Simulation summary

Formula, Functional, Remark, Energy per atom referenced to the P42/mnm structure [meV/atom]
rock-salt zinc(II) oxide, DFT (LDA), doubtful: it includes the strain energy of another functional's geometry, 70.26